DFT results

Crystal; Symmetry; System; Method; Remark; Result
Si interstitial near the SiO2/Si3N4 interface; -; 6.6 Å into the amorphous Si3N4 from interface 2, bonded to 4 N at charge +4, bonded to 1 H + 2 N + 1 Si at charge -2, Fermi level at the VBM of amorphous Si3N4, against Si; HISS; "one site in one model; includes a wider rearrangement of the stack; the defect moves or rebonds away from this site; not converged with the cell's size; its depth differs with its charge; not checked against measurements"; formation energy (charge -2) 7.83 eV
monoclinic hafnium dioxide; P21/c; Li_{i}–Ti_{Hf}, charge 0, spin 1/2, about C1 symmetry, nucleus: Hf with 7 O at 2.06 to 2.26 Å, 3.39 Å from the atom with the most spin; r²SCAN on HSE06 geometries; -; net spin on the atom (in its Voronoi cell) 0.004 electrons